DFT results

formula  symmetry  functional  result
ordered Rb₀.₅K₀.₅Si₃As₃  Pm  r2SCAN+rVV10  heat of formation -0.3 eV atom⁻¹
YGe₃  Cmmm  r2SCAN  rigidity modulus 57 GPa; Young's modulus of elasticity 139 GPa
Li2ZrAlB8  P6/mmm  r2SCAN  crystallographic density Dx 3.27 g/cm3; energy relative to competing phases 142 meV atom⁻¹; E_coh 5.47 eV atom⁻¹; density of states at the Fermi level 0.19 per eV per atom
Li3B5O8(OH)2  P41212  Boltzmann equation in r2SCAN  Wigner coherence term as a fraction of the total lattice thermal conductivity at 300 K (r2SCAN, Boltzmann transport) 24.00 %; average relative linewidth ⟨Γ/ω⟩ at 300 K from the r2SCAN phonon Boltzmann equation 3.00 %
Mg2Cu2SnGe  P-4m2  r2SCAN  difference in reflectivity between polarization directions at a wavelength of 633 nm 2 points; CIELAB a* − b* 71
LaCu2O4  C2/c  HSE06  phonon mean free path at 50% cumulative lattice thermal conductivity at 300 K (BTE, HSE06) 72.1 nm; relative weight of the four-phonon channel in the scattering of phonons that carry heat, from HSE06-based Boltzmann transport at 300 K 2.5 %
ScTaC2  R-3m  r2SCAN  bulk modulus B 244 GPa
Ca₂Ga₂O₅  Ima2  r2SCAN, for one domain at 0 K  magnitude of d33 along [001] 6.1 pC/N